Calculated properties

[r²SCAN] RhIr2Te6 (C2/m): minimum interatomic distance = 2.616 Å